crystal, space group, theory, remark, result
CdHgSTe, "R3m, no. 160", HSE06+SOC, -, "undoped Seebeck coefficient (a, 300 K) 4 μV/K; undoped Seebeck coefficient (a, 600 K) 12 μV/K; undoped Seebeck coefficient (c, 300 K) -141 μV/K"
thorium diselenide (ThSe2), "Pnma, no. 62", HSE06+SOC, -, undoped Seebeck coefficient (600 K) -2 μV/K
Au2CaSe4Sn, "I222, no. 23", r2SCAN+SOC, -, "undoped Seebeck coefficient (b, 600 K) -8 μV/K"
CuSnSbSe3, P21/m, HSE06+SOC, -, undoped Seebeck coefficient (300 K) -112 μV/K; undoped Seebeck coefficient (600 K) -23 μV/K; undoped Seebeck coefficient (900 K) -9 μV/K
GeYZn, "P6_3/mmc, no. 194", HSE06+SOC, -, "undoped Seebeck coefficient (a, 300 K) -9 μV/K"
BrMoTe4, "P-1, no. 2", HSE06+SOC, -, "undoped Seebeck coefficient (third, 600 K) 19 μV/K"
Ge7Si25, "P1, no. 1", HSE06+SOC, -, "undoped Seebeck coefficient (second, 900 K) -24 μV/K"
Al3As2CuSe2, "P-4m2, no. 115", r2SCAN+SOC, "The undoped crystal's own electrons and holes change the coefficient by 10 μV/K or more up to 10¹⁸ per cm³ at 900 K, and the second set's often at heavier doping and lower temperature too. Those values hang on the gap, and on giving electrons and holes the same relaxation time. r2SCAN usually makes a gap too narrow. HSE06 gives these bands a gap of 1.97 eV", undoped Seebeck coefficient (600 K) -655 μV/K